DFT results

When PbSi4C2Ge3 [Imm2] is calculated with HSE, the calculated band gap is 0.00 eV. We ran HSE on antiperovskite Ca3SnO [Pm-3m] (uniaxial strain ε = -1.5% along [111]) and found that its calculated band gap is 0.41 eV. We ran HSE on Na2TeBr3Cl3 [Cm] and found that its calculated band gap is 3.03 eV. When LaInOTe2 [Aem2] is calculated with r²SCANh, the calculated band gap is 0.81 eV.